When Cs<sub>Ba</sub> in Cu<sub>2</sub>BaO<sub>2</sub> [No. 141] (sublattice concentration 1/6) is calculated with LDA+U, the net spin moment of the cell is 1 μB and the largest spin moment on one atom is 0.143 μB.
When Mg<sub>Na</sub> in cubic NaO<sub>3</sub>Cl (sublattice concentration 1/8) is calculated with r2SCAN, the net spin moment of the cell is 1 μB and the largest spin moment on one atom is 0.082 μB.
When Ti<sub>V</sub> in V<sub>2</sub>FeO<sub>4</sub> [No. 227] (sublattice concentration 1/8) is calculated with HISS, the net spin moment of the cell is 1 μB and the largest spin moment on one atom is 3.392 μB.
We ran r2SCAN+rVV10 on neutral V<sub>Br</sub> in a sheet of BiSeBr (supercell size: 36 atoms) and found that its net spin moment of the cell is 1 μB.
When neutral V<sub>I</sub> in Ag<sub>4</sub>Br<sub>3</sub>I [No. 121] (supercell size: 32 atoms) is calculated with BEEF-vdW (remark: doubtful), the net spin moment of the cell is 0.244 μB and the largest spin moment on one atom is 0.010 μB.
When neutral Va<sub>Br</sub> (site 2 of 3) in VNa<sub>3</sub>Br<sub>6</sub> [No. 5] (supercell size: 30 atoms) is calculated with HLE17, the net spin moment of the cell is 7 μB and the largest spin moment on one atom is 2.545 μB.
We ran r2SCAN on F substituting for O (4-fold site) in Ba2Sc2O5 [Cm] (1 in 20) and found that its net spin moment of the cell is 1 μB and its largest spin moment on one atom is 0.065 μB.
We ran r2SCAN on Hf<sub>Sc</sub> (site 1 of 2) in TiSc<sub>2</sub>O<sub>5</sub> [No. 36] (sublattice concentration 1/12) and found that its net spin moment of the cell is 1 μB and its largest spin moment on one atom is 0.485 μB.
We ran AM05 on neutral V<sub>Sc</sub> (site 1 of 5) in Sc<sub>5</sub>Y<sub>3</sub>N<sub>8</sub> [No. 6] (supercell size: 32 atoms) (remark: doubtful: the moment doesn't fit the electron count, so bands are partly filled on this k-mesh) and found that its net spin moment of the cell is 1.181 μB and its largest spin moment on one atom is 0.293 μB.
We ran r2SCAN+rVV10 on Pt substituting for Li in Li2GeF6 [P42/mnm] (1 in 8) and found that its net spin moment of the cell is 1 μB and its largest spin moment on one atom is 0.738 μB.
We ran r2SCAN on Ir<sub>Si</sub> in Ba<sub>3</sub>SiO<sub>5</sub> [No. 140] (sublattice concentration 1/4) and found that its net spin moment of the cell is 1 μB and its largest spin moment on one atom is 0.412 μB.
When a neutral Mo interstitial in WMo2VTe8 [P-6m2] (36-atom cell) is calculated with PBE0 (remark: doubtful: the k-mesh, or the interpolation on it, may be too coarse), the net spin moment of the cell is 0.500 μB and the largest spin moment on one atom is 0.091 μB.
We ran r2SCAN on a neutral In vacancy (site 2 of 3) in In3GaP4 [I212121] (32-atom cell) (remark: doubtful: the moment doesn't fit the electron count, so bands are partly filled on this k-mesh) and found that its net spin moment of the cell is 0.847 μB and its largest spin moment on one atom is 0.123 μB.
We ran LDA on neutral V<sub>Ga</sub> in Ga<sub>2</sub>Na<sub>2</sub>GeS<sub>6</sub> [No. 43] (supercell size: 44 atoms) and found that its net spin moment of the cell is 1 μB and its largest spin moment on one atom is 0.514 μB.
We ran LDA on Pb<sub>Ga</sub> (site 1 of 3) in AlGaAs<sub>2</sub> [No. 156] (sublattice concentration 1/12) (remark: doubtful) and found that its net spin moment of the cell is 0.348 μB and its largest spin moment on one atom is 0.055 μB.
We ran r2SCAN on a neutral Sr vacancy (site 3 of 3) in Sr3CaFe4O12 [Amm2] (40-atom cell) (remark: doubtful) and found that its net spin moment of the cell is 30.58 μB.
We ran TM on Fe<sub>Mo</sub> in MoW<sub>2</sub>Se<sub>2</sub>Te<sub>4</sub> [No. 187] (sublattice concentration 1/4) (remark: doubtful: the moment doesn't fit the electron count, so bands are partly filled on this k-mesh) and found that its net spin moment of the cell is 2.23 μB and its largest spin moment on one atom is 2.393 μB.
When As<sub>O</sub> (site 1 of 4) in MgBa<sub>2</sub>O<sub>3</sub> [No. 15] (sublattice concentration 1/12) is calculated with LDA (remark: doubtful), the net spin moment of the cell is 0.500 μB and the largest spin moment on one atom is 0.260 μB.
When neutral Cu<sub>i</sub> in PbB<sub>2</sub>O<sub>3</sub>F<sub>2</sub> [No. 157] (supercell size: 24 atoms) is calculated with rSCAN, the net spin moment of the cell is 1 μB and the largest spin moment on one atom is 0.296 μB.
When Co substituting for Ni in Fe2PtNiN [P4/mmm] (1 in 6) is calculated with HSEsol, the net spin moment of the cell is 41.3 μB and the largest spin moment on one atom is 3.229 μB.
When neutral V<sub>S</sub> (site 3 of 3) in Hf<sub>2</sub>S<sub>3</sub>Se [No. 156] (supercell size: 24 atoms) is calculated with LDA (remark: doubtful: the moment doesn't fit the electron count, so bands are partly filled on this k-mesh), the net spin moment of the cell is 0.734 μB and the largest spin moment on one atom is 0.170 μB.
When Sb substituting for Po in PoO2 [Fm-3m] (1 in 16) is calculated with HLE16, the net spin moment of the cell is 1.01 μB and the largest spin moment on one atom is 0.227 μB.
We ran PBEsol on Ru<sub>Zn</sub> (site 2 of 2) in 4H-ZnS [No. 186] (sublattice concentration 1/16) and found that its net spin moment of the cell is 2 μB and its largest spin moment on one atom is 1.094 μB.
When Nb<sub>Hf</sub> in Hf<sub>2</sub>BiNaO<sub>6</sub> [No. 12] (sublattice concentration 1/6) is calculated with AK13, the net spin moment of the cell is 1 μB.